Calculated properties

crystal  system  functional  remark  nuclear quadrupole coupling constant (NQCC) of gallium-69 [MHz]  η_EFG
wurtzite gallium nitride  indium substitutional on gallium neighboring a calcium substitutional on gallium (In_{Ga}–Ca_{Ga}), charge +1, spin 1, about Cs symmetry, nucleus: Ga with 4 N at 1.93 to 1.95 Å, 4.67 Å from the atom with the most spin, mean of 2 alike  HSE06  the sign means little, as η is near 1  5.07  0.96